Computed values

With DFT-PBEsol, we obtain for Sr2Y2O4IBr (space group P4mm) (1 + 1 superlattice) an E_f of -2.93 eV/atom.
With PET-OMAD-S+D3(BJ) (machine-learned potential), we obtain for chalcopyrite AgAlS₂ (space group #122) an E_f of -0.80 eV/atom.
Calculations on triclinic ordered In₀.₂₅Al₀.₅Ga₀.₂₅As₀.₂₅P₀.₂₅Sb₀.₅ (space group #1) (1 + 1 superlattice) with PET-OMat-S (machine-learned potential) yield an E_f of -0.25 eV/atom.
Calculations on tetragonal RhAuCd₂In₂ (space group #123) (4 + 4 superlattice) with DFT-HSE06 yield an E_f of -0.25 eV/atom.
With WC, we obtain for MoWPt4 (space group Pmmm) (1 + 1 superlattice) (remark: doubtful: it includes the strain energy of another functional's geometry) an E_f of -0.38 eV/atom.
With revTPSS, we obtain for orthorhombic RhPt₂Al₂ (space group #65) (remark: doubtful: it includes the strain energy of another functional's geometry) an E_f of -0.86 eV/atom.
With PET-OMat-S (machine-learned potential), we obtain for orthorhombic CsAuHgTe₂ (space group #67) an E_f of -0.50 eV/atom.
With vdW-DF-C09, we obtain for orthorhombic HfZr₂N (space group #36) (remark: doubtful: it includes the strain energy of another functional's geometry) an E_f of -1.16 eV/atom.